Calculated properties

| compound | method | result |
|---|---|---|
| O-covered V(110) under a strain of +2% | HSE06 (our DFT code) | O adsorption energy at 1/4 ML -5.83 eV; O adsorption energy from 1/4 to 1/2 ML -4.72 eV; O adsorption energy from 1/2 to 1 ML -3.64 eV; change in work function at 1/4 ML -0.37 eV |
| a-Hf0.50Si0.50/Si interface model 4 with Sn_Si in plane 4 (site 1, 4 Si in the first shell) | HSE06+SOC | segregation energy from the bulk 0.221 eV; shift of the electron barrier -0.000372 eV |
| O adsorbed on monolayer Ru on Pt(111) after exposure to 14 L of O2 at 400 K | kinetic Monte Carlo on PET-MAD (a learned potential) | oxygen coverage 0.78 ML |
| W Σ3(112) with substitutional Si at the compressed GB site | r2SCAN | segregation energy per defect -0.389 eV; boundary energy 0.334 J/m²; excess volume 1.15 Å; specific resistance 2.044 fΩ m² |
| Si hopping along Si⁰-Si²⁺-NH(for O) at a rough Si(001)/SiO2 interface (entry 27: Si-Si 2.45 Å, Si-O-Si 142°) at +1.7% strain | HSE06 | formation energy relative to the atom in crystalline Si 3.07 eV; energy change in the hop -0.594 eV |
| P for Si in plane 3 (site 3, with 4 Si as neighbours) at a contact of amorphous Co0.50Si0.50 on Si, sample 2 | a tunnelling model on HSE06 (our DFT code, unrelaxed) | log10 of the contact resistivity in Ω cm² -9.38 |
| O-covered Ir(111) under a strain of +4% | BEEF-vdW (VASP, free layers: 2, layers: 4) | O adsorption energy at 1/4 ML -1.90 eV; change in work function at 1/4 ML 0.03 eV; upright O vibration at 1/4 ML 406 cm⁻¹ |
| O adsorbed on monolayer Rh on Pt(111) after exposure to 3 L of O2 at 350 K | kinetic Monte Carlo on PET-MAD (a learned potential) | oxygen coverage 0.53 ML |
| oxygen on a monolayer of Tc on Ir(111) | HSE06 (our DFT code) | O adsorption energy at 1/4 ML -3.63 eV; O adsorption energy from 1/4 to 1/2 ML -3.35 eV; O adsorption energy from 1/2 to 1 ML -2.90 eV; change in work function at 1/4 ML 0.24 eV |
| Σ17(334) grain boundary in Mo with a vacancy at the loose site | PET-MAD (a learned potential) | segregation energy per defect -2.60 eV; excess volume 0.191 Å |
| As jump CH2 (O site) → Si⁴⁺ → O at SiO2/Si(111) (model D, around site 31, Si-O-Si = 153° and 164°) | PET-MAD (a learned potential) | formation energy relative to the atom in crystalline Si 3.67 eV; energy change in the hop 1.15 eV |
| a-Ti0.33Si0.67/Si interface model 4 with In_Si in plane 2 (site 3, 4 Si in the first shell) | r2SCAN (VASP, relaxed, spin orbit: False) | segregation energy from the bulk -0.599 eV; shift of the electron barrier 0.381 eV; volume added by the dopant 8.63 Å³ |
| a Σ13(510) grain boundary in Rh with B in hole 3 and B for its tight atom | LDA (Quantum ESPRESSO, on a learned potential's structure) | segregation energy per defect -1.32 eV |
| Σ3(111) grain boundary in Mo with O at interstitial sites 1 and 3 | PET-MAD (a learned potential) | segregation energy per defect -2.34 eV; excess volume 0.934 Å |
| Sb substituting for Ge in the amorphous Ti0.50(Si,Ge)0.50 contact film on Si0.5Ge0.5 (site 17 with 5 Ti, 1 Ge and 3 Si neighbors, wide sample 3) | PET-MAD (a learned potential, unrelaxed) | segregation energy from the bulk 0.127 eV |
| a-Ti0.50Si0.50/Si interface model 1 with B_Si in plane 5 (site 4, 4 Si in the first shell) | HSE06+SOC | segregation energy from the bulk -0.752 eV; shift of the electron barrier 0.906 eV |
| Σ3(111) grain boundary in Co with substitutional C at the tight site (4-fold supercell) | r2SCAN (our DFT code, relaxing) | segregation energy per defect 1.05 eV; boundary energy 0.94 J/m²; excess volume 0.512 Å |
| Σ7 (0001) twist boundary in ruthenium with an atom removed from each of its largest- and smallest-volume sites | PET-MAD (a learned potential) | segregation energy per defect -0.621 eV; boundary energy 2.27 J/m²; excess volume 0.513 Å |
| the insertion of SiF2 into H3Ge-OSiH3 | CCSD(T) (PySCF, basis: jun-cc-pV(T+d)Z, spin orbit: False, threshold: 0.0002) | binding energy of the complex 40.10 kJ/mol; insertion barrier -4.43 kJ/mol; reaction energy -241.52 kJ/mol |
| a-Ti0.50Si0.50/Si interface model 14 with Sb_Si in plane 4 (site 1, 4 Si in the first shell) | HSE06+SOC | segregation energy from the bulk -0.422 eV; shift of the electron barrier -0.512 eV |
| atomic oxygen on the Ir–Ir–Pt(111) surface strained by +3% | PET-MAD (a learned potential) | O adsorption energy at 1/4 ML -3.19 eV; O adsorption energy from 1/4 to 1/2 ML -2.43 eV; O adsorption energy from 1/2 to 1 ML -1.82 eV; upright O vibration at 1/4 ML 380 cm⁻¹ |
| interfacial N hop in Si(001)/SiO2 (model B, O-Si⁴⁺-O route around site 11, ∠Si-O-Si 138°/134°) | PET-MAD (a learned potential) | energy change in the hop 0.459 eV; migration barrier 1.86 eV |
| oxidative addition of the H3Si–SnH3 bond to Al(CH3) | MP2 (PySCF) | insertion barrier 43.67 kJ/mol; reaction energy -130.35 kJ/mol; singlet-triplet gap of the attacker 186.20 kJ/mol |
| Al migration along the O–Si⁴⁺–SiH2 path (SiH2 replacing O) in a-SiO2 (model A, around 27, Si–O–Si angles of 126° and 129°) | HSE06 | formation energy relative to the atom in crystalline Si 1.48 eV; energy change in the hop 0.651 eV; migration barrier 2.06 eV |
| B hopping along Si²⁺-O-Si⁴⁺ at a Si(001)/SiO2 interface, model B (across 21: Si-O-Si 150°) | HSE06 | formation energy relative to the atom in crystalline Si 3.18 eV; energy change in the hop 0.340 eV; migration barrier 0.599 eV |
| In for Si in plane 3 (site 2, with 4 Si as neighbours) at a contact of amorphous Ni0.50Si0.50 on Si, sample 3 | r2SCAN (VASP, relaxed, spin orbit: False) | segregation energy from the bulk -0.108 eV; shift of the electron barrier 0.125 eV; volume added by the dopant 1.24 Å³ |
| a-Ni0.50Si0.50/Si interface model 4 with Sb_Si in plane 2 (site 4, 4 Si in the first shell) | PET-MAD (a learned potential, unrelaxed) | segregation energy from the bulk -0.485 eV |
| phosphorus hop from O-site NH via Si⁴⁺ to O, around site 30 (Si-O-Si bond angles 156° and 147°) in model C of the Si(110)/SiO2 interface strained by -2.0% | HSE06 (CP2K, on a learned potential's structure) | formation energy relative to the atom in crystalline Si 3.64 eV; energy change in the hop 0.506 eV |
| Σ3(112) GB of Mo with C_i at site 2 and S_Mo at the tight site (2× cell) | PET-MAD (a learned potential, grain ang: 18, relaxed ang: 13) | segregation energy per defect -0.598 eV; boundary energy -0.195 J/m²; excess volume 0.757 Å |
| Σ7 twist (111) grain boundary in Cu with C in hole 1 and C for its roomy atom and its tight atom taken out | PET-MAD (a learned potential) | segregation energy per defect -0.708 eV; boundary energy -0.0175 J/m²; excess volume 0.589 Å |
| F diffusion hop via Si⁰–Si³⁺–O at the SiO2/Si(111) interface (q = -1, model A, entry 45, d(Si–Si) = 2.36 Å, ∠Si–O–Si = 141°) | HSE06 (CP2K, on relaxed structures) | energy change in the hop -1.41 eV; migration barrier 0 eV |
| sample 12 of the junction between amorphous Ti0.50(Si,Ge)0.50 and the underlying Si0.5Ge0.5 with one Ga atom in an interstice of the film (site 1, coordination shell of 1 Ti, 2 Ge and 2 Si) | r2SCAN (VASP, relaxed) | segregation energy from the bulk 0.155 eV; shift of the electron barrier -0.163 eV; volume added by the dopant 5.22 Å³ |